## second transition state in the aqueous cleavage of the Ti-N bond of Ti(OH)3-NH2 (a cluster model of the oxidised surface of a nitride of Ti) by H2O2 (keeping its O-O bond), 3 further explicit waters, etchant at 1 mol/L, a path on which the metal first binds the new group; at this point: H transfer
ωB97M-V/SMD//B3LYP-D4 results
Ti-N Wiberg bond order (bond to the leaving group): 0.34
intrinsic atomic orbital charge on the central Ti: 1.41 e
intrinsic atomic orbital charge on the leaving N: -0.80 e

## first transition state in the aqueous cleavage of the Ti-N bond of Ti(OH)3-NH2 (a cluster model of the oxidised surface of a nitride of Ti) by HCl, 3 further explicit waters, etchant at 1 mol/L, its parts already together, a path on which the metal first binds the new group; at this point: Ti-Cl forms
ωB97M-V/SMD//B3LYP-D4 results
Ti-N Wiberg bond order (bond to the leaving group): 1.23
intrinsic atomic orbital charge on the central Ti: 1.47 e
intrinsic atomic orbital charge on the leaving N: -0.82 e
Ti-Cl Wiberg bond order (forming bond): 0.12

## the first transition state in the aqueous cleavage of the Ti-N bond of Ti(OH)3-NH2 (a cluster model of the oxidised surface of a nitride of Ti) by HO2⁻ (keeping its O-O bond), 3 further explicit waters, etchant at 1 mol/L, a path on which the metal first binds the new group; at this point: Ti-O forms
ωB97M-V/SMD//B3LYP-D4 results
Ti-N Wiberg bond order (bond to the leaving group): 0.35
intrinsic atomic orbital charge on the central Ti: 1.36 e
intrinsic atomic orbital charge on the leaving N: -0.80 e
Ti-O Wiberg bond order (forming bond): 0.03